Computed values

Calculations on a two-dimensional (2D) nanosheet of C (2L, θ = 0°, C-over-hollow registry) with DFT-r2SCAN (remark: doubtful) yield an E_vac − EF of 4.3 eV.
With rSCAN, we obtain for a two-dimensional (2D) nanosheet of TaS2 (180°-twisted bilayer, S-on-Ta stacking) an E_vac − EF of 6.1 eV.